Crystal; Space group; Case; expt.; Theory; Remark; Average electron effective mass [m0]
MnGa2O4; Fd-3m; -1.5% uniaxial strain along [110]; -; PBEsol; -; 0.27
Al2ScInN4; P2/m, #10; uniaxially strained by +2.4% along [001], zero transverse strain; -; r2SCAN; doubtful; 0.59
CaSO4 (calcium sulfate); F-43m, #216; -1% [111] uniaxial strain; -; PBE; -; 0.70
Sc2InAl3Cd3O12; Cm, #8; -; -; r2SCAN; -; 0.41
Li2GeMoO6; R-3, #148; under an applied pressure of 4 GPa; -; optB88-vdW; doubtful; 1.57
Cd5SnS5Se; P3m1; at 0.5 GPa; -; r2SCAN; -; 0.28
La2CH2; I-4m2, #119; -; -; mBJ; doubtful; 1.57
2H-WSSe; -; -1% (0001) biaxial strain; -; optB88-vdW; -; 0.51
GeSi3O8; C2/m, #12; +0.75% (100) biaxial strain; -; PBEsol; -; 0.43
In2SeS; P-3m1, #164; -; -; PBE+D3(BJ); -; 0.10
natroxalate (NaCO2); -; uniaxially strained by +1% along [010], zero transverse strain; -; PBEsol; -; 2.90
Cu2InGaO4; P-3m1; +1% biaxial strain in the (10-10) plane; -; PBE; doubtful: the gap is so narrow that the bands may be inverted; 0.43
MgZnPI; P3m1, #156; under an applied pressure of 2 GPa; -; PBEsol; -; 0.19
calcite-type zinc carbonate; -; -; -; PBE; -; 0.65
InGaPAs; I212121, #24; -1% [010] uniaxial strain; -; PBEsol; -; 0.03
Ga2S2Te; I41md, #109; (001) plane strained biaxially by +3.6%, remaining dimensions unchanged; -; PBEsol; -; 0.21
InAl3O6; R3; -; -; PBEsol; -; 0.36
YSc2In2N5; R3m, #160; -; -; PBE; -; 0.36
SrPbTi2O6; Imm2, #44; -; -; PBEsol; -; 0.68
Te2Nb2O9; Fdd2, #43; -; -; PBE; -; 1.14
Mg2CdSnO4; Pm, #6; under an applied pressure of 4 GPa; -; LDA; doubtful: the cells may differ in a second way, such as a distortion that only some of them made, so their differences needn't come from the stated change; 0.53
BiBr3 (bismuth bromide); P6322, #182; -; -; LDA; doubtful; 0.36
Hf5SiN8; F-43m; -; -; PBEsol; -; 0.27
anatase titanium dioxide; -; under an applied pressure of 9 GPa; TiO2 (anatase, I41/amd) at ambient pressure: electron mass = 1 m_e (smallest effective mass, slightly oxygen-deficient); PBEsol; -; 0.52